Simulation summary

Q: What does LAK on r²SCAN geometries give for an O atom (bonded to 2 In, 1 Ga and 1 Zn; 2.90 Å from the defect) at interstitial H (charge -1; as a hydroxyl; nearest metals Ga at 2.2 Å, In at 2.5 Å, Zn at 2.6 Å, Ga at 2.7 Å and Ga at 2.8 Å) in melt-quenched amorphous InGaZnO4 (quench rate 3 K/ps) (remark: such values missed their lab check; a learned potential made the glass; it may ionize in a larger cell; metals trap two of the electrons, and in HSE06 such forms are almost never as stable as charge +1; includes a lasting rearrangement of the glass)?
A: The ¹⁷O quadrupole coupling C_Q (eQV_zz/h) is 2.35 MHz.

Task: estimate the HSE06 on r²SCAN geometries result for an O atom (of a hydroxyl; neighbours Ga at 1.93 Å (which has 4 O), In at 2.23 Å (6 O); H at 0.980 Å; 0.98 Å from the defect) at interstitial H (charge +1; as a hydroxyl; nearest metals Ga at 2.5 Å, In at 2.7 Å, Ga at 2.9 Å, Ga at 3.2 Å and In at 3.2 Å) in a-In-Ga-O (cation ratio In:Ga = 3:1) (remark: such values missed their lab check; a learned potential made the glass; the sign means little, as η is near 1).
Answer: ¹⁷O quadrupole coupling C_Q (eQV_zz/h) 6.11 MHz and electric-field-gradient (EFG) asymmetry η 0.92

Q: What does LAK on r²SCAN geometries give for an O atom (bonded to 2 In and 2 Zn; 3.45 Å from the defect) at an O vacancy (charge 0; the missing O was bonded to 1 In, 1 Ga and 2 Zn; nearest metals Ga at 1.7 Å, Zn at 1.8 Å, Zn at 1.9 Å, In at 2.6 Å and Ga at 3.3 Å) in a-In–Ga–Zn–O with cation ratio In:Ga:Zn = 3:1:2 (remark: such values missed their lab check; a learned potential made the glass)?
A: The ¹⁷O quadrupole coupling C_Q (eQV_zz/h) is 1.34 MHz.

Q: What does HSE06 on r²SCAN geometries give for an O atom (bonded to 4 In; 3.88 Å from the defect) at interstitial H (charge -1; as a hydroxyl; nearest metals In at 2.5 Å, Zn at 2.5 Å, In at 2.6 Å, In at 2.6 Å and Zn at 2.7 Å) in a-In–Ga–Zn–O with cation ratio In:Ga:Zn = 2:1:1 (remark: such values missed their lab check; a learned potential made the glass; metals trap two of the electrons, and in HSE06 such forms are almost never as stable as charge +1)?
A: The ¹⁷O quadrupole coupling C_Q (eQV_zz/h) is -2.06 MHz.

Task: estimate the HSE06 on r²SCAN geometries result for an O atom (bonded to 3 Zn; 3.74 Å from the defect) at an O vacancy (charge +2; the missing O was bonded to 4 Zn; nearest metals Zn at 2.3 Å, Zn at 2.7 Å, Zn at 2.8 Å, Zn at 3.4 Å and Zn at 3.7 Å) in amorphous Ga-Zn oxide (Ga:Zn = 1:5) (remark: such values missed their lab check; a learned potential made the glass).
Answer: ¹⁷O quadrupole coupling C_Q (eQV_zz/h) 4.10 MHz

Task: estimate the DFT-r2SCAN result for an O atom (bonded to 2 In and 2 Zn; 3.90 Å from the defect) at an O vacancy (charge 0; the missing O was bonded to 2 In and 1 Zn; nearest metals In at 2.0 Å, Zn at 2.1 Å, In at 2.6 Å, In at 2.7 Å and Ga at 3.4 Å) in a-In–Ga–Zn–O with cation ratio In:Ga:Zn = 3:1:1 (remark: such values missed their lab check; a learned potential made the glass; it may ionize in a larger cell).
Answer: ¹⁷O quadrupole coupling C_Q (eQV_zz/h) -3.10 MHz and electric-field-gradient (EFG) asymmetry η 0.80

Task: estimate the DFT-r2SCAN result for an O atom (bonded to 4 In; 3.65 Å from the defect) at an O vacancy holding one H (charge +1; as H on metal; the missing O was bonded to 4 In; nearest metals In at 2.2 Å, In at 2.2 Å, In at 2.4 Å, In at 2.6 Å and In at 3.6 Å) in In2O3 with an amorphous structure (remark: such values missed their lab check; a learned potential made the glass; includes a lasting rearrangement of the glass).
Answer: ¹⁷O quadrupole coupling C_Q (eQV_zz/h) -1.69 MHz and electric-field-gradient (EFG) asymmetry η 0.51

Task: estimate the LAK on r²SCAN geometries result for an O atom (bonded to 4 In at 2.12 to 2.30 Å) in a-In-Ga-O (cation ratio In:Ga = 1:1) (defect-free, quenched sample 3) (remark: such values missed their lab check; a learned potential made the glass).
Answer: ¹⁷O quadrupole coupling C_Q (eQV_zz/h) 1.55 MHz

Task: estimate the DFT-r2SCAN result for an O atom (bonded to 1 Ga and 2 Zn; to 1 Ga and 3 Zn without the defect; 3.80 Å from the defect) at interstitial H (charge +1; as a hydroxyl; nearest metals Zn at 2.3 Å, Zn at 2.6 Å, Zn at 2.6 Å, In at 2.7 Å and In at 2.8 Å) in a-In–Ga–Zn–O with cation ratio In:Ga:Zn = 1:1:2 (remark: such values missed their lab check; a learned potential made the glass).
Answer: ¹⁷O quadrupole coupling C_Q (eQV_zz/h) -4.63 MHz and electric-field-gradient (EFG) asymmetry η 0.89

Q: What does HSE06 on r²SCAN geometries give for an O atom (bonded to 2 In and 1 Ga at 1.81 to 2.24 Å) in a-In–Ga–Zn–O with cation ratio In:Ga:Zn = 2:2:1 (defect-free, quenched sample 5) (remark: such values missed their lab check; a learned potential made the glass)?
A: The ¹⁷O quadrupole coupling C_Q (eQV_zz/h) is 5.10 MHz.

Q: What does LAK on r²SCAN geometries give for an O atom (bonded to 1 In and 2 Ga; 2.83 Å from the defect) at an O vacancy holding one H (charge +1; as H on metal; the missing O was bonded to 1 In and 2 Ga; nearest metals Ga at 1.7 Å, In at 2.0 Å, Ga at 2.8 Å, Ga at 2.9 Å and Ga at 3.3 Å) in a-In–Ga–Zn–O with cation ratio In:Ga:Zn = 2:3:1 (remark: such values missed their lab check; a learned potential made the glass)?
A: The ¹⁷O quadrupole coupling C_Q (eQV_zz/h) is -6.04 MHz.

Task: estimate the HSE06 on r²SCAN geometries result for an O atom (bonded to 1 In, 2 Ga and 1 Zn at 2.00 to 2.10 Å) in a-In–Ga–Zn–O with cation ratio In:Ga:Zn = 1:2:1 (defect-free, quenched sample 1) (remark: such values missed their lab check; a learned potential made the glass; the sign means little, as η is near 1).
Answer: ¹⁷O quadrupole coupling C_Q (eQV_zz/h) -2.63 MHz

Task: estimate the HSE06 on r²SCAN geometries result for an O atom (bonded to 1 In and 3 Zn; 2.96 Å from the defect) at interstitial H (charge -1; as H on metal; nearest metals Zn at 1.7 Å, In at 1.8 Å, Zn at 2.7 Å, Zn at 2.8 Å and Zn at 2.8 Å) in a-In-Zn-O (cation ratio In:Zn = 1:1) (remark: such values missed their lab check; a learned potential made the glass; usually not the lowest form at this charge).
Answer: ¹⁷O quadrupole coupling C_Q (eQV_zz/h) 2.61 MHz

Q: What does DFT-r2SCAN give for an O atom (bonded to 3 Ga; 3.80 Å from the defect) at interstitial H (charge +1; as a hydroxyl; nearest metals Ga at 2.4 Å, Ga at 2.6 Å, In at 2.7 Å, Ga at 2.9 Å and Ga at 3.6 Å) in a-In-Ga-O (cation ratio In:Ga = 1:5) (remark: such values missed their lab check; a learned potential made the glass)?
A: The ¹⁷O quadrupole coupling C_Q (eQV_zz/h) is 4.86 MHz and the electric-field-gradient (EFG) asymmetry η is 0.67.

Q: What does LAK on r²SCAN geometries give for an O atom (bonded to 3 In; 2.61 Å from the defect) at an O vacancy holding two H (charge +2; as one H on metal and a hydroxyl; the missing O was bonded to 2 In and 2 Ga; nearest metals Ga at 1.8 Å, Ga at 2.2 Å, In at 2.4 Å, In at 2.5 Å and Zn at 3.5 Å) in a-In–Ga–Zn–O with cation ratio In:Ga:Zn = 4:2:3 (remark: such values missed their lab check; a learned potential made the glass)?
A: The ¹⁷O quadrupole coupling C_Q (eQV_zz/h) is 4.98 MHz.

Task: estimate the LAK on r²SCAN geometries result for an O atom (bonded to 3 Ga; 3.24 Å from the defect) at an O vacancy (charge 0; the missing O was bonded to 3 Ga; nearest metals Ga at 1.4 Å, Ga at 1.5 Å, Ga at 2.3 Å, Ga at 3.2 Å and Ga at 3.6 Å) in Ga2O3 with an amorphous structure (remark: such values missed their lab check; a learned potential made the glass).
Answer: ¹⁷O quadrupole coupling C_Q (eQV_zz/h) 5.23 MHz